Calculated properties

1. InTaO4 (C2/m), W substituting for Ta, 1 in 6: PBEsol total spin moment ms of the cell 1 Bohr magnetons